Calculated properties

crystal, system, method, remark, charge state stable throughout the band gap of GaAs [e]
an As dangling bond (backed by three Ga) with added H near the interface of HfO2 on GaAs(110), "1.1 Å into the GaAs from interface 2, the lower (110) face of GaAs against HfO2", HISS, one site in one model; shallow levels aren't counted; a lower structure may be missing, 0.00
a regular As-As bond with added 2 H near the interface of Al2O3 on As-terminated GaAs(001), "1.0 Å into the GaAs from interface 1, the upper As-terminated (001) face of GaAs against Al2O3", TASK, one site in one model; shallow levels aren't counted, 0.00